Within MACE-MPA-0 (machine-learned potential), ilmenite-type ZnSnO3 is found to have a cell volume per atom of 11.9 Å3/atom.